{"compound": "monoclinic dicalcium hexaborate", "space_group": "P2_1/c, #14", "system": "vanadium replacing Ca, lattice site 4e (0.42, 0.16, 0.64), growth environment where the defect forms most readily", "method": "r²SCAN with HSE06 band edges", "defect formation energy of the +3 charge state for EF at the valence band edge [eV]": -2.51, "defect formation energy of the +2 charge state for EF at the valence band edge [eV]": -2.28, "defect formation energy of the +1 charge state for EF at the valence band edge [eV]": -1.70, "defect formation energy of the 0 charge state for EF at the valence band edge [eV]": 0.93, "defect formation energy of the -1 charge state for EF at the valence band edge [eV]": 7.07, "defect formation energy of the -2 charge state for EF at the valence band edge [eV]": 12.60}
{"compound": "monoclinic Ba3In2P4", "space_group": "C2/c, #15", "system": "Sn replacing In (Sn_In)", "method": "DD-RSH-CAM", "remark": "further charges may be stable", "(1-/1+) thermodynamic transition level above the valence band edge [eV]": 1.52, "(1-/1+) thermodynamic transition level below the conduction band edge [eV]": 0.40, "(2-/1-) thermodynamic transition level above the valence band edge [eV]": 1.66, "(2-/1-) thermodynamic transition level below the conduction band edge [eV]": 0.26}
{"compound": "rhombohedral Pt2RbS3", "space_group": "R-3m, #166", "system": "Cl replacing S (Cl_S)", "method": "r²SCAN with HSE06 band edges", "luminescence band width at room temperature for capture of a hole by the defect with charge 0 [eV]": 0.39}
{"compound": "La2ZnPdO6", "space_group": "P21/c", "system": "N on O's site, site 4e at 0.26 0.71 0.04, in equilibrium with the phases into which the crystal would decompose", "method": "r²SCAN with HSE06 band edges", "defect formation energy of the +1 charge state for EF at the valence band edge [eV]": 3.15, "defect formation energy of the 0 charge state for EF at the valence band edge [eV]": 4.49, "defect formation energy of the -1 charge state for EF at the valence band edge [eV]": 6.50}
{"compound": "(10-11) hexagonal CuSb3Ti5 surface", "space_group": "P6_3/mcm, #193", "system": "outermost layer a half layer of Ti2Cu, subsurface Sb", "method": "r2SCAN", "surface relaxation Δz of the outer Ti atoms (relative to the slab center, outward positive) [angstrom]": -0.39, "surface relaxation Δz of the outer Cu atoms (relative to the slab center, outward positive) [angstrom]": -0.04}
{"compound": "cubic ordered Sn0.125Ge0.875", "space_group": "P-43m, #215", "system": "single iridium impurity atom", "method": "r2SCAN", "remark": "it replaces Sn; with a chemical potential of 0.0 eV for the replaced atom", "solution energy relative to the elemental solute [eV]": 0.56}
{"compound": "(010) orthorhombic O11Zr6 surface", "space_group": "Pmm2, #25", "system": "outermost layer Zr3O6, subsurface Zr3O5, from the bulk band edges", "method": "r2SCAN", "ionization potential [eV]": 2.83}
{"compound": "(001) triclinic AgFe2Mo3O12 surface", "space_group": "P-1, #2", "system": "outermost layer 2 O, subsurface O and FeO, from the bulk band edges", "method": "r²SCAN+U", "ionization potential [eV]": 5.46}
{"compound": "Ba2ZnN2", "space_group": "I4/mmm", "system": "Al on Zn's site", "method": "r²SCAN with HSE06 band edges", "unpaired-electron count n_unp at a net charge of +1": 0.00, "unpaired-electron count n_unp at a net charge of 0": 1}
{"compound": "shandite-type In2Ni3Se2", "system": "neutral missing Se atom (v_Se), μ_Se at the Se-rich limit", "method": "r2SCAN", "unrelaxed formation energy E_f [eV]": 2.59}
{"compound": "CdAlAsSe", "space_group": "R3m", "system": "C on As's site", "method": "r²SCAN+rVV10 with HSE06 band edges", "(1-/0) thermodynamic transition level above the valence band edge [eV]": 0.07, "(1-/0) thermodynamic transition level below the conduction band edge [eV]": 1.93}
{"compound": "monoclinic indium(II) selenide", "system": "H at an interstitial site (H_i), growth conditions most conducive to defect formation", "method": "r²SCAN+rVV10 with HSE06 band edges", "E_form (EF at midgap) [eV]": 1.81}
{"compound": "(100) CsCl-type CaPd surface", "space_group": "Pm-3m, #221", "system": "outermost layer a half layer of Pd, subsurface Ca", "method": "r2SCAN", "scalar surface stress ½ Tr f (positive if tensile) [N/m]": -1.0}
{"compound": "orthorhombic disilicon dinitride oxide", "space_group": "Cmc2_1, #36", "system": "vacancy-vacancy pair (v_N–v_Si)", "method": "PBE0", "remark": "v_N–v_Si(-1) can rearrange into a lower defect; v_N–v_Si can rearrange into a lower defect", "(1-/0) thermodynamic transition level above the valence band edge [eV]": 2.35}
{"compound": "monoclinic IrNiSr6", "space_group": "C2/m, #12", "method": "r²SCAN+rVV10", "DOS at the Fermi level (SOC included) [per eV per atom]": 0.53}
{"compound": "Ga0.938Fe0.062P", "space_group": "F-43m", "system": "random alloy", "method": "r2SCAN", "volume per atom [A^3/atom]": 20.2}